crystal & space group & system & method & remark & ΔE_sub [eV] \\
\hline
Ti2InN & P63/mmc & Fe substituting for Ti, 1 in 16 & PBEsol & - & 2.59 \\
Tl4ZrS4 & C2/m & point defect Ca_Tl (4-fold site), 1 out of 12 & r2SCAN+rVV10 & - & -1.86 \\
PbSn3S4 & Pm & Cl substituting for S (site 3 of 4), 1 in 16 & mBEEF & doubtful: it includes the strain energy of another functional's geometry & 0.05 \\
Y2Co4GaGe3 & C222 & Sn substituting for Ge (4-fold site), 1 in 9 & HSE06 & - & 0.69 \\
BaNb7O9 & P4/mmm & Bi substituting for Nb (site 3 of 3), 1 in 14 & r2SCAN & - & 5.10 \\
Mg15Sc & P-6m2 & Zn substituting for Mg (site 3 of 5), 1 in 45 & PBEsol & - & -0.04 \\
K2Mg2AsBi & P4mm & Ca substituting for Mg, 1 in 8 & LDA & doubtful: it includes the strain energy of another functional's geometry & -0.59 \\
Cu2BiO4 & C2/c & point defect Se_Bi, 1 out of 4 & r2SCAN & - & 2.46 \\
rhombohedral MoS2 & - & point defect I_S (site 2 of 2), 1 out of 32 & r2SCAN+D3(BJ) & - & 2.36 \\
Sn3GeSi2 & Cm & In substituting for Sn (site 2 of 6), 1 in 18 & GAM & doubtful: it includes the strain energy of another functional's geometry & 0.55 \\
Pd3AuBi2Sb6 & R-3 & point defect P_Bi, 1 out of 8 & PBEsol & - & -0.02 \\
TiAl3-type VPd3 & - & point defect Ti_V, 1 out of 8 & PET-OMat-S (machine-learned potential) & - & -1.43 \\